DFT results

TASK predicts that Li2BaNb2O7 (lithium barium niobium oxide) (space group I4/mmm) has a directionally averaged hole effective mass (harmonic mean) of 1.610 m_0.
r2SCAN gives Li5HF4 (space group R-3m) (+4.5% biaxial strain in (0001), no Poisson relaxation) a directionally averaged hole effective mass (harmonic mean) of 1.685 m_0, an elastic strain energy of 14.66 meV/atom and a mean in-plane stress (negative in compression) of 6.980 GPa.
PBEsol gives Rb4MoS4 (rubidium molybdenum sulfide) (space group P-43m) (+2.4% [110]/[001] shear strain) (remark: doubtful: the gap is so narrow that the bands may be inverted) a directionally averaged hole effective mass (harmonic mean) of 1.978 m_0.
r2SCAN+D4 predicts that C8H7BrO2 (space group P-1) (at 2 GPa) (remark: doubtful) has a directionally averaged hole effective mass (harmonic mean) of 2.400 m_0.